NaLa2TlSe3S in C2/m, C2/m order with 42% unlike pairs | HSE06 | heat of formation: -1.79 eV/atom
PdCdCu3 in C2/c | PBEsol | heat of formation: -0.07 eV/atom
IrPtCuAl6 in No. 99 | HSE06 (remark: doubtful: it includes the strain energy of another functional's geometry) | heat of formation: -0.54 eV/atom
HfZrVSe6 in No. 149 | r2SCAN+rVV10 | heat of formation: -1.28 eV/atom
K3Au2Br5 in I4/mmm | MACE-MPA-0 (machine-learned potential) | heat of formation: -1.04 eV/atom
MgZn5Se2Te4 in No. 156 | PET-MAD-S 1.6 (machine-learned potential) | heat of formation: -0.73 eV/atom
TaIr2 in No. 63 | r²SCAN | heat of formation: -0.65 eV/atom
TiCoNi2Ge2 in P4mm | PET-OMat-S (machine-learned potential) | heat of formation: -0.30 eV/atom